Simulation summary

Task: estimate the r2SCAN+rVV10//rev-vdW-DF2 result for adsorbed AlH(CH3)I on Al/Sc-terminated Al3Sc(111) (remark: the same calculation in rev-vdW-DF2 missed its lab check; some starts fell apart, so it may be short-lived).
Answer: adsorption energy (negative if bound) -2.07 eV and formation energy (against Al(s), CH4(g), HI(g) and H2(g)) -1.90 eV

Q: What does LAK + Landauer transport give for the (10-15)[1-210] symmetric tilt grain boundary in hcp Zr (remark: the same calculation in r2SCAN missed its lab check)?
A: The specific resistance is 2.35 fΩ m², the mean electron reflection probability is 56.6 % and the Landauer conductance per area is 0.2407 ×10¹⁵ S/m².

Q: What does r2SCAN on HSE06 geometries give for the B–H complex (B_Si–H_i) in beta-silicon nitride (charge -1, spin 1/2, about C1 symmetry, nucleus: Si with 4 N at 1.73 to 1.76 Å, 2.63 Å from the atom with the most spin) (remark: this charge is never the stable one)?
A: The net spin on the atom (in its Voronoi cell) is -0.001 electrons.

Task: estimate the RPBE result for an interstitial C atom at the 48.9° asymmetric Σ51 grain boundary (1 -4 0)/(-10 -2 7) of bcc Mo (site ranked 50 of 123 by stability with a machine-learned interatomic potential (1 = most stable), 0.81 solute atoms/nm²) (remark: not checked against measurements).
Answer: segregation energy from its most stable site in bulk Mo (negative if bound) -1.10 eV